rev-vdW-DF2 run on Sn₂CdZnP₂As₂ (C2) (remark: doubtful: it includes the strain energy of another functional's geometry) finished: mixing enthalpy with respect to I212121 CdSnPAs and I212121 ZnSnPAs = 5.652 meV atom⁻¹